{"compound": "Au", "space_group": "#225", "system": "interstitial carbon atom (C_i), energetically preferred site, surrounded by 4 Au, C chemical potential set by diamond", "method": "DFT (r2SCAN)", "remark": "this method missed its lab check on heats of solution", "E_sol (no ZPE) [eV]": 4.30}
{"compound": "TaSi2", "space_group": "#180", "system": "bound P–vacancy pair, with the vacancy on the Ta site,, P with 7 Si and 2 Ta neighbors, incl. vacancy formation, μ_P from PH3 with H2 released, μ_Ta from pure Ta", "method": "DFT (r2SCAN)", "remark": "not checked against measurements", "E_sol (no ZPE) [eV]": 4.66, "E_sol (with ZPE) [eV]": 4.46}
{"compound": "W", "space_group": "#223", "system": "interstitial rhodium atom (Rh_i)", "method": "DFT (r2SCAN)", "remark": "not checked against measurements", "Rh defect formation energy (reference: elemental bulk Rh) [eV]": 6.78}
{"compound": "NiSi", "space_group": "#62", "system": "bound O–vacancy pair, with the vacancy on the Ni site,, O neighboring 3 Si, incl. Ni vacancy formation, μ_O from O2(g), μ_Ni from pure Ni", "method": "r2SCAN+rVV10 on rescaled r2SCAN geometries", "remark": "not checked against measurements", "E_sol (no ZPE) [eV]": -0.15, "solution energy including r2SCAN zero-point energy [eV]": -0.11}
{"compound": "IrSi", "space_group": "#62", "system": "chromium-for-silicon substitution (CrSi), chemical-potential range limited by precipitation of the pure elements or by vacancies forming spontaneously, without other compounds as competing phases", "method": "RPBE on r2SCAN geometries", "remark": "not checked against measurements", "solution energy of Cr under Ir-rich conditions, relative to bulk Cr [eV]": 1.00, "solution energy of Cr under Si-rich conditions, relative to bulk Cr [eV]": 2.32}
{"compound": "Mo3Si", "space_group": "Pm-3n", "system": "B trapped at a vacancy of Mo, B next to 2 Si and 6 Mo, including the vacancy's formation, B taken from B2H6 with release of H2, removed Mo referred to the pure element", "method": "r2SCAN+rVV10 on rescaled r2SCAN geometries", "remark": "not checked against measurements", "E_sol (no ZPE) [eV]": 2.41, "solution energy including r2SCAN zero-point energy [eV]": 2.04}
{"compound": "interstitial Mo in amorphous GeSe", "system": "+5 charge state, Fermi level at the middle of the gap, averaged over supercells using the most stable site in each", "method": "DD-PBE0 on r2SCAN geometries", "remark": "not checked against measurements; a learned potential made the glass; an electronic state is unsure", "solution energy (atomic Mo reference) [eV]": -3.31}
{"compound": "NbAl3", "space_group": "I4/mmm", "system": "interstitial B, most stable site, B next to 4 Al and 2 Nb, B taken from B2H6 with release of H2", "method": "DFT (r2SCAN)", "remark": "not checked against measurements", "E_sol (no ZPE) [eV]": 1.79, "E_sol (with ZPE) [eV]": 1.47}
{"compound": "interstitial Ni in amorphous GeS2", "system": "+1 charge state, Fermi level at the middle of the gap, averaged over supercells using the most stable site in each", "method": "HSE06 on r2SCAN geometries", "remark": "not checked against measurements; a learned potential made the glass; the guest binds to a flaw of the glass in some cells", "solution energy (atomic Ni reference) [eV]": -3.35}
{"compound": "TiSi", "space_group": "#62", "system": "interstitial indium atom (In_i)", "method": "optB86b-vdW on r2SCAN geometries", "remark": "not checked against measurements; it pushes an atom of Si off its site", "In defect formation energy (reference: elemental bulk In) [eV]": 5.70}
{"compound": "TiC", "space_group": "#225", "system": "bound F–vacancy pair, with the vacancy on the Ti site,, F at Ti vacancy, 5 Ti and 2 C neighbours, host C displaced off lattice sites, vacancy formation included, F2 gas and elemental Ti references", "method": "PBEsol on rescaled r2SCAN geometries", "remark": "not checked against measurements", "E_sol (no ZPE) [eV]": 1.48, "solution energy including r2SCAN zero-point energy [eV]": 1.50}
{"compound": "interstitial Bi in amorphous Ru50Ti50", "system": "atom relaxed after insertion at the largest voids, unweighted mean over sites", "method": "PBEsol on r2SCAN geometries", "remark": "not checked against measurements; a learned potential made the glass", "formation energy in the Bi-rich limit (bulk Bi reference) [eV]": 1.12}
{"compound": "Ta2N", "space_group": "#162", "system": "calcium-for-tantalum substitution (CaTa), chemical-potential range limited by precipitation of the pure elements or by vacancies forming spontaneously, without other compounds as competing phases", "method": "DFT (r2SCAN)", "remark": "not checked against measurements", "solution energy of Ca under Ta-rich conditions, relative to bulk Ca [eV]": 1.49, "solution energy of Ca under N-rich conditions, relative to bulk Ca [eV]": -0.06}
{"compound": "Ta5N6", "space_group": "#193", "system": "bismuth-for-tantalum substitution (BiTa), most stable of the symmetry-inequivalent sites", "method": "PBEsol on r2SCAN geometries", "remark": "not checked against measurements", "solution energy of Bi relative to bulk Bi and bulk Ta [eV]": 6.66}
{"compound": "W2C", "space_group": "#162", "system": "bound F–vacancy pair, with the vacancy on the C site,, lowest-energy C site, F coordinated by 6 W and 1 C, vacancy formation energy included, F referenced to F2 gas and C to the pure element", "method": "r2SCAN+rVV10 on rescaled r2SCAN geometries", "remark": "not checked against measurements", "E_sol (no ZPE) [eV]": -0.14, "solution energy including r2SCAN zero-point energy [eV]": -0.12}
{"compound": "V2AlC", "space_group": "#194", "system": "bound B–vacancy pair, with the vacancy on the Al site,, B with 6 V and 6 Al neighbors, incl. vacancy formation, μ_B from B2H6 with H2 released, μ_Al from pure Al", "method": "r2SCAN+rVV10 on rescaled r2SCAN geometries", "remark": "not checked against measurements", "E_sol (no ZPE) [eV]": 2.23, "solution energy including r2SCAN zero-point energy [eV]": 1.82}
{"compound": "amorphous phase of SnO2", "system": "one He atom, guest in the most stable position of one cell, its centre 1.52 Å from the nearest atom of the empty glass, nearest guest–host pair He–O at 2.33 Å", "method": "rev-vdW-DF2 on r2SCAN+rVV10 geometries", "remark": "not checked against measurements; a learned potential made the glass; bonds of the glass change", "binding energy of the dissolved species in the host (free gas as zero, negative if bound) [eV]": 0.58}
{"compound": "interstitial Ge in amorphous Ta40W35Si25", "system": "atom relaxed after insertion at the largest voids, unweighted mean over sites", "method": "DFT (r2SCAN)", "remark": "not checked against measurements; a learned potential made the glass; an estimate, as the glass settled further at some sites; the glass settled further at some sites", "formation energy in the Ge-rich limit (bulk Ge reference) [eV]": 0.78}
{"compound": "NbSi2", "space_group": "#180", "system": "cobalt-for-niobium substitution (CoNb), chemical-potential range limited by precipitation of the pure elements or by vacancies forming spontaneously, without other compounds as competing phases", "method": "PBEsol on r2SCAN geometries", "remark": "not checked against measurements", "solution energy of Co under Nb-rich conditions, relative to bulk Co [eV]": 2.03, "solution energy of Co under Si-rich conditions, relative to bulk Co [eV]": 0.05}
{"compound": "MoC", "space_group": "P-6m2", "system": "W on Mo's site", "method": "optB86b-vdW on r2SCAN geometries", "remark": "not checked against measurements", "solution energy of W relative to bulk W and bulk Mo [eV]": -0.04}
{"compound": "Ti2AlN", "space_group": "#194", "system": "germanium-for-aluminum substitution (GeAl)", "method": "RPBE on r2SCAN geometries", "remark": "not checked against measurements", "solution energy of Ge relative to bulk Ge and bulk Al [eV]": -0.14}
{"compound": "Os", "space_group": "#194", "system": "tantalum on a lattice site (TaOs)", "method": "PBEsol on r2SCAN geometries", "remark": "not checked against measurements", "Ta defect formation energy (reference: elemental bulk Ta) [eV]": -0.66}
{"compound": "an extra In atom in amorphous La2Si2O7", "system": "charge +3, Fermi level at mid-gap, mean over cells' lowest sites", "method": "DD-PBE0 on r2SCAN geometries", "remark": "not checked against measurements; a learned potential made the glass", "solution energy (atomic In reference) [eV]": -1.74}
{"compound": "amorphous phase of Na2Si2O5", "system": "one triplet O2 molecule, guest in the most stable position of one cell, its centre 2.37 Å from the nearest atom of the empty glass, nearest guest–host pair O–Na at 2.58 Å", "method": "r2SCAN+rVV10", "remark": "not checked against measurements; a learned potential made the glass; bonds of the glass change; the search can miss sites where the gas takes an electron or reacts", "binding energy of the dissolved species in the host (free gas as zero, negative if bound) [eV]": -0.13, "solution-energy zero-point correction ΔE_ZPE [eV]": 0.03}